Simulation summary

At the r2SCAN meta-GGA level, the As_N-H_i associate in wurtzite GaN (space group P63mc) (charge +1, Cs symmetry, atom: the defect's H, with 1 N and 1 Ga as neighbours) shows a N–H–Ga bond angle of 121 °.